Simulation summary

Formula  Space group  Functional  Result
Y3CuGa3Si2  P-62m  r²SCAN  plasma frequency 3.71 eV; √⟨v_F²⟩ 5.43 ×10⁵ m/s; bulk resistivity × electron mean free path 20.3 ×10⁻¹⁶ Ω m²; ωp,min 3.30 eV; largest principal plasma frequency 3.89 eV; resistivity × MFP along the best axis 18.3 ×10⁻¹⁶ Ω m²
YZr₈  I4/mmm  r²SCAN  plasma frequency 4.41 eV; √⟨v_F²⟩ 3.36 ×10⁵ m/s; bulk resistivity × electron mean free path 9.27 ×10⁻¹⁶ Ω m²; ωp,min 4.20 eV; largest principal plasma frequency 4.81 eV; resistivity × MFP along the best axis 7.96 ×10⁻¹⁶ Ω m²
Rb₄InGe₃Br₁₂  Im3̄m  r2SCAN+rVV10  plasma frequency 1.87 eV; √⟨v_F²⟩ 6.80 ×10⁵ m/s; bulk resistivity × electron mean free path 97.2 ×10⁻¹⁶ Ω m²
YMgTl  P6̄2m  r²SCAN  plasma frequency 1.43 eV; √⟨v_F²⟩ 4.58 ×10⁵ m/s; bulk resistivity × electron mean free path 117 ×10⁻¹⁶ Ω m²; ωp,min 1.09 eV; largest principal plasma frequency 1.93 eV; resistivity × MFP along the best axis 66.4 ×10⁻¹⁶ Ω m²
V₂CrPtN  P4/mmm  r²SCAN  plasma frequency 4.04 eV; √⟨v_F²⟩ 3.34 ×10⁵ m/s; bulk resistivity × electron mean free path 11.2 ×10⁻¹⁶ Ω m²; ωp,min 3.91 eV; largest principal plasma frequency 4.28 eV; resistivity × MFP along the best axis 10.8 ×10⁻¹⁶ Ω m²
ScHf2NiIr2Al3  Amm2  r²SCAN  plasma frequency 3.76 eV; √⟨v_F²⟩ 4.39 ×10⁵ m/s; bulk resistivity × electron mean free path 16.4 ×10⁻¹⁶ Ω m²; ωp,min 2.39 eV; largest principal plasma frequency 5.48 eV; resistivity × MFP along the best axis 8.21 ×10⁻¹⁶ Ω m²
UIr₂  Fd3̄m  r²SCAN  plasma frequency 3.47 eV; √⟨v_F²⟩ 2.47 ×10⁵ m/s; bulk resistivity × electron mean free path 11.0 ×10⁻¹⁶ Ω m²; current spin polarization -10 %
Ca₂Au₃Ge  Pmm2  r²SCAN  plasma frequency 4.94 eV; √⟨v_F²⟩ 7.85 ×10⁵ m/s; bulk resistivity × electron mean free path 16.6 ×10⁻¹⁶ Ω m²; ωp,min 4.61 eV; largest principal plasma frequency 5.49 eV; resistivity × MFP along the best axis 14.3 ×10⁻¹⁶ Ω m²
Pd₆BiSb  Pmma  r²SCAN  plasma frequency 3.79 eV; √⟨v_F²⟩ 4.30 ×10⁵ m/s; bulk resistivity × electron mean free path 16.3 ×10⁻¹⁶ Ω m²; ωp,min 3.28 eV; largest principal plasma frequency 4.30 eV; resistivity × MFP along the best axis 13.5 ×10⁻¹⁶ Ω m²
La₂Co₂Ge₂C  C2/m  r²SCAN  plasma frequency 2.38 eV; √⟨v_F²⟩ 2.96 ×10⁵ m/s; bulk resistivity × electron mean free path 28.1 ×10⁻¹⁶ Ω m²; ωp,min 1.81 eV; largest principal plasma frequency 2.69 eV; resistivity × MFP along the best axis 22.4 ×10⁻¹⁶ Ω m²
V₂Cr₆Mn  C2/m  r²SCAN  plasma frequency 3.41 eV; √⟨v_F²⟩ 3.65 ×10⁵ m/s; bulk resistivity × electron mean free path 17.4 ×10⁻¹⁶ Ω m²; ωp,min 2.97 eV; largest principal plasma frequency 4.04 eV; resistivity × MFP along the best axis 11.3 ×10⁻¹⁶ Ω m²
Zr₅Sn₃Ge  P6₃/mcm  r²SCAN  plasma frequency 2.85 eV; √⟨v_F²⟩ 3.69 ×10⁵ m/s; bulk resistivity × electron mean free path 23.8 ×10⁻¹⁶ Ω m²; ωp,min 2.24 eV; largest principal plasma frequency 3.78 eV; resistivity × MFP along the best axis 14.9 ×10⁻¹⁶ Ω m²